With r2SCAN, we obtain for a Ga atom (with a share of the trapped electrons; neighbours O at 1.85, 1.86 and 1.94 Å; nearest metal In at 2.70 Å; 1.84 Å from the defect) at an O vacancy holding one H (charge -1; as H on metal; the missing O was bonded to 2 In, 1 Ga and 1 Zn; nearest metals In at 1.7 Å, Ga at 1.8 Å, Zn at 2.3 Å, In at 2.5 Å and Zn at 3.8 Å) in amorphous phase of In-Ga-Zn-O with 4:1:1 cation stoichiometry (remark: such values missed their lab check; a learned potential made the glass; metals trap two of the electrons, and in HSE06 such forms are almost never as stable as charge +1) a gallium-71 quadrupolar coupling C_Q of 18.2 MHz and an EFG asymmetry parameter η of 0.39.

With HSE06 on r2SCAN geometries, we obtain for a Ga atom (bonded to 4 O at 1.81 to 1.87 Å) in amorphous oxide of In and Ga in the atomic ratio 1:1 (defect-free, quenched sample 8) (remark: such values missed their lab check; a learned potential made the glass) a gallium-71 quadrupolar coupling C_Q of 24.8 MHz.

With r2SCAN, we obtain for a Ga atom (bonded to 4 O; 3.76 Å from the defect) at an O vacancy with one H 2.6 Å away (charge -1; as H on metal; the missing O was bonded to 4 Zn; the metals nearest to the vacant site are Zn at 1.5 Å, Zn at 1.6 Å, Zn at 1.8 Å, Zn at 2.1 Å and Zn at 3.5 Å) in amorphous oxide of Ga and Zn in the atomic ratio 1:2 (remark: such values missed their lab check; a learned potential made the glass; metals trap two of the electrons, and in HSE06 such forms are almost never as stable as charge +1) a gallium-71 quadrupolar coupling C_Q of 18.9 MHz and an EFG asymmetry parameter η of 0.68.

Calculations on a Ga atom (neighbours O at 1.82, 1.84, 1.88 and 1.89 Å; nearest metal Zn at 3.11 Å; 2.24 Å from the defect) at interstitial H (charge +1; as a hydroxyl; nearest metals Ga at 2.2 Å, Zn at 2.4 Å, Zn at 2.4 Å, Zn at 2.5 Å and In at 2.7 Å) in a-InGaZnO4 (cooling rate 3 K/ps) with LAK on r2SCAN geometries (remark: such values missed their lab check; a learned potential made the glass) yield a gallium-71 quadrupolar coupling C_Q of 16.2 MHz and an EFG asymmetry parameter η of 0.39.

Calculations on a Ga atom (bonded to 4 O; 3.30 Å from the defect) at an O vacancy holding one H (charge +1; as H on metal; the missing O was bonded to 1 In and 2 Ga; nearest metals Ga at 1.9 Å, In at 2.3 Å, Ga at 2.5 Å, Ga at 2.8 Å and Ga at 3.5 Å) in amorphous oxide of In and Ga in the atomic ratio 1:2 with r2SCAN (remark: such values missed their lab check; a learned potential made the glass) yield a gallium-71 quadrupolar coupling C_Q of 27.5 MHz and an EFG asymmetry parameter η of 0.45.

With LAK on r2SCAN geometries, we obtain for a Ga atom (bonded to 4 O; 2.40 Å from the defect) at an O vacancy holding two H (charge 0; as two H on metals; the missing O was bonded to 1 In, 1 Ga and 1 Zn; nearest metals Ga at 1.7 Å, Zn at 2.1 Å, In at 2.3 Å, Ga at 3.3 Å and Ga at 3.7 Å) in amorphous In-Ga-Zn oxide (In:Ga:Zn = 1:4:1) (remark: such values missed their lab check; a learned potential made the glass) a gallium-71 quadrupolar coupling C_Q of 11.6 MHz.

With LAK on r2SCAN geometries, we obtain for a Ga atom (bonded to 4 O; 3.67 Å from the defect) at an O vacancy (charge 0; the missing O was bonded to 2 Ga and 1 Zn; nearest metals Ga at 1.5 Å, Ga at 1.7 Å, Zn at 2.6 Å, Zn at 3.2 Å and Ga at 3.6 Å) in amorphous oxide of Ga and Zn in the atomic ratio 2:1 (remark: such values missed their lab check; a learned potential made the glass) a gallium-71 quadrupolar coupling C_Q of 11.5 MHz.

With r2SCAN, we obtain for a Ga atom (bonded to 4 O at 1.82 to 1.92 Å) in amorphous oxide of In and Ga in the atomic ratio 2:1 (defect-free, quenched sample 4) (remark: such values missed their lab check; a learned potential made the glass) a gallium-71 quadrupolar coupling C_Q of -17.8 MHz and an EFG asymmetry parameter η of 0.66.

With r2SCAN, we obtain for a Ga atom (bonded to 4 O; 3.21 Å from the defect) at an O vacancy holding two H (charge +2; as one H on metal and a hydroxyl; the missing O was bonded to 1 In, 1 Ga and 1 Zn; nearest metals Ga at 1.7 Å, In at 2.3 Å, Zn at 2.4 Å, In at 3.3 Å and Zn at 3.4 Å) in amorphous phase of In-Ga-Zn-O with 2:1:2 cation stoichiometry (remark: such values missed their lab check; a learned potential made the glass) a gallium-71 quadrupolar coupling C_Q of -14.0 MHz and an EFG asymmetry parameter η of 0.34.

Calculations on a Ga atom (bonded to 4 O; 3.95 Å from the defect) at interstitial H (charge -1; as a hydroxyl; nearest metals Ga at 2.4 Å, In at 2.8 Å, Zn at 2.9 Å, Zn at 3.0 Å and Ga at 3.6 Å) in amorphous phase of In-Ga-Zn-O with 3:2:1 cation stoichiometry with LAK on r2SCAN geometries (remark: such values missed their lab check; a learned potential made the glass; it may ionize in a larger cell; metals trap two of the electrons, and in HSE06 such forms are almost never as stable as charge +1; includes a lasting rearrangement of the glass) yield a gallium-71 quadrupolar coupling C_Q of 9.4 MHz.

Calculations on a Ga atom (bonded to 4 O; 3.76 Å from the defect) at interstitial H (charge +1; as a hydroxyl; nearest metals Ga at 2.4 Å, Ga at 2.5 Å, Ga at 2.6 Å, In at 2.8 Å and Ga at 2.8 Å) in amorphous oxide of In and Ga in the atomic ratio 1:5 with r2SCAN (remark: such values missed their lab check; a learned potential made the glass) yield a gallium-71 quadrupolar coupling C_Q of -20.2 MHz and an EFG asymmetry parameter η of 0.40.

With HSE06 on r2SCAN geometries, we obtain for a Ga atom (bonded to 4 O; to 5 O without the defect; 2.97 Å from the defect) at an O vacancy (charge 0; the missing O was bonded to 2 Ga and 1 Zn; nearest metals Ga at 1.5 Å, Zn at 1.8 Å, In at 2.5 Å, Ga at 3.0 Å and Zn at 3.2 Å) in amorphous phase of In-Ga-Zn-O with 2:3:1 cation stoichiometry (remark: such values missed their lab check; a learned potential made the glass) a gallium-71 quadrupolar coupling C_Q of 20.8 MHz.